Hf₂GaN (space group P6₃/mmc) by the Boltzmann equation for a metal (r2SCAN, scaled by Ziman's formula, with PBEsol's spin-orbit correction) → phonon-limited electrical resistivity at 77 K from the Ziman formula 4.21 micro-ohm cm
Lu₂ZrN₂ (space group Immm) by the Boltzmann equation for a metal (r2SCAN, scaled by Ziman's formula, with PBEsol's spin-orbit correction) → phonon-limited electrical resistivity at 77 K from the Ziman formula 3.69 micro-ohm cm
Ti₂ReTc (space group Fm3̄m) by the Boltzmann equation for a metal (r2SCAN, scaled by Ziman's formula, with PBEsol's spin-orbit correction) → phonon-limited electrical resistivity at 77 K from the Ziman formula 0.94 micro-ohm cm
Y₃As₂Te (space group Immm), spin-orbit: if heavy by the Boltzmann equation for a metal (r2SCAN, scaled by Ziman's formula, with PBEsol's spin-orbit correction) → phonon-limited electrical resistivity at 77 K from the Ziman formula 3.15 micro-ohm cm
LuNbC₂ (space group R3̄m) by the Boltzmann equation for a metal (r2SCAN, scaled by Ziman's formula, with PBEsol's spin-orbit correction) → phonon-limited electrical resistivity at 77 K from the Ziman formula 4.13 micro-ohm cm
Sc₂HfN₃ (space group Immm), spin-orbit: if heavy by the Boltzmann equation for a metal (r2SCAN, scaled by Ziman's formula, with PBEsol's spin-orbit correction) → phonon-limited electrical resistivity at 77 K from the Ziman formula 0.48 micro-ohm cm
ThB₁₂ (space group Fm3̄m) by the Boltzmann equation for a metal (r2SCAN, scaled by Ziman's formula, with PBEsol's spin-orbit correction) → phonon-limited electrical resistivity at 77 K from the Ziman formula 0.243 micro-ohm cm
YHf₂N₃ (space group P6₃/mmc), spin-orbit: if heavy by the Boltzmann equation for a metal (r2SCAN, scaled by Ziman's formula, with PBEsol's spin-orbit correction) → phonon-limited electrical resistivity at 77 K from the Ziman formula 2.18 micro-ohm cm
KSn4Se8 (space group R-3m) by the Boltzmann equation for a metal (r2SCAN, scaled by Ziman's formula, with PBEsol's spin-orbit correction) → phonon-limited electrical resistivity at 77 K from the Ziman formula 36.50 micro-ohm cm